First-principles data

crystal; space group; method; result
BiSbOS2; #129; r2SCAN+rVV10 shifted to the HSE06 gap; "refractive index at 589 nm (across c) 2.57; refractive index at 589 nm (along c) 3.46"
Tl2Cd(TeO3)2; #12; r2SCAN+rVV10 shifted to the HSE06 gap; "refractive index at 589 nm (at 20° from c) 2.25; refractive index at 589 nm (at 40° from a) 2.40; refractive index at 589 nm (along b) 2.43"
Na3FeSiO4(BO3); #11; r2SCAN+U shifted to the HSE06 gap; "refractive index at 589 nm (along b) 1.66; refractive index at 589 nm (along a) 2.09; refractive index at 589 nm (along c) 3.35"
C17H13NO4Ti; #4; r2SCAN+rVV10 shifted to the HSE06 gap; "refractive index at 589 nm (along b) 1.95; refractive index at 589 nm (at 24° from a) 1.96; refractive index at 589 nm (at 17° from c) 2.01"
Na2BePH; #11; r2SCAN shifted to the HSE06 gap; "refractive index at 589 nm (perpendicular to the bc plane) 2.32; refractive index at 589 nm (along c) 2.70; refractive index at 589 nm (along b) 2.91"
Sr2Bi2O5; #46; r2SCAN shifted to the HSE06 gap; "refractive index at 589 nm (along a) 2.33; refractive index at 589 nm (along b) 2.33; refractive index at 589 nm (along c) 2.28"
Li2MnS2; #72; r2SCAN shifted to the HSE06 gap; "refractive index at 589 nm (along a) 2.27; refractive index at 589 nm (along b) 2.13; refractive index at 589 nm (along c) 2.37"
CaZn2Ti2O7; Imm2; r2SCAN shifted to the HSE06 gap; "refractive index at 589 nm (along a) 2.14; refractive index at 589 nm (along b) 2.06; refractive index at 589 nm (along c) 2.06"
C12H13BN8; #4; r2SCAN+rVV10 shifted to the HSE06 gap; "refractive index at 589 nm (along b) 1.75; refractive index at 589 nm (at 21° from a) 1.76; refractive index at 589 nm (at 25° from c) 1.77"
SmCu2O4; #15; r2SCAN shifted to the HSE06 gap; "refractive index at 589 nm (at 62° from c) 3.07; refractive index at 589 nm (at 18° from a) 3.53; refractive index at 589 nm (along b) 4.15"
BaNpCl6; #148; r2SCAN+rVV10 shifted to the HSE06 gap; "refractive index at 589 nm (across c) 1.77; refractive index at 589 nm (along c) 1.76"
YCd4O(BO3)3; Cm; r2SCAN shifted to the HSE06 gap; "refractive index at 589 nm (at 12° from c) 1.83; refractive index at 589 nm (along b) 1.86; refractive index at 589 nm (at 22° from a) 1.89"
GaAlP2S8; P222; r2SCAN+rVV10 shifted to the HSE06 gap; "refractive index at 589 nm (along a) 2.18; refractive index at 589 nm (along b) 2.22; refractive index at 589 nm (along c) 2.08"
Zn2SiO5; #44; r2SCAN shifted to the HSE06 gap; "refractive index at 589 nm (along a) 1.68; refractive index at 589 nm (along b) 1.61; refractive index at 589 nm (along c) 1.62"
Li8Mn2Pa2O11; #1; r2SCAN+U shifted to the HSE06 gap; "refractive index at 589 nm (at 3° from a) 1.89; refractive index at 589 nm (at 35° from c) 1.99; refractive index at 589 nm (at 27° from b) 2.02"
grumiplucite (Bi2HgS4); -; r2SCAN shifted to the HSE06 gap + SOC; "refractive index at 589 nm (along c) 3.85; refractive index at 589 nm (perpendicular to the bc plane) 4.23; refractive index at 589 nm (along b) 4.48"